Calculations on perovskite-structured KTaO3 ((001) film at -3% biaxial strain, space group P4mm, pseudocubic axes a ≤ b) with PBEsol (remark: not checked against measurements; functionals give different space groups) yield a mean polar off-centring of tantalum along the a axis of 0.000 Å, a polar displacement parallel to b averaged over tantalum sites of 0.000 Å and an average c-axis polar displacement of tantalum atoms of 0.198 Å.